1. 2H-aluminum nitride, pair made of Al-site Li and Al-site Sc (LiAl–ScAl), charge -1, spin 1/2, about Cs symmetry, nucleus: Sc with 5 N at 2.03 to 2.78 Å, part of the defect, 2.05 Å from the atom with the most spin: r2SCAN on HSE06 geometries (remark: transition-metal guests' couplings missed their lab check) a_iso(⁴⁵Sc) -20.0 MHz, axial ⁴⁵Sc HFC parameter b (A∥ = A_iso + 2b) 4.51 MHz
2. hafnium oxide (Pca2₁, no. 29), pair made of Hf-site Al and Hf-site Sc (AlHf–ScHf), charge -1, spin 1/2, about C1 symmetry, nucleus: Sc with 7 O at 2.04 to 2.57 Å, part of the defect, 2.57 Å from the atom with the most spin: DD-PBE0 on HSE06 geometries (remark: transition-metal guests' couplings missed their lab check; this charge is never the stable one; the electron may be partly the host's own) a_iso(⁴⁵Sc) -4.72 MHz, axial ⁴⁵Sc HFC parameter b (A∥ = A_iso + 2b) 1.26 MHz